DFT results

compound, symmetry, system, experiment, theory, remark, result
Nd2NiO4, Fmmm, at 5 GPa, -, PBEsol, -, distance from Nd to its farthest first-shell neighbor 2.680 Å; volumetric change -2.757 %
BiTaS2Se2, Cm, -, -, PBE+D3(BJ), -, a-axis length 12.24 Å; b lattice parameter 3.589 Å; length of lattice vector c 6.639 Å; crystal density 7.054 g/cm3; mean nearest-neighbour (NN) spacing 2.544 Å; lattice angle β of the conventional cell 99.08 °
AuMnSb, F-43m, -, -, PET-OMat-S (machine-learned potential), not the ground state; without LO-TO splitting, top zone-centre optical mode 131 cm^-1
YTaO4, P-4m2, -, YTaO4 (phase not stated): optical gap 5.0 eV (luminescence excitation spectrum), PBE, -, theoretical energy gap 2.38 eV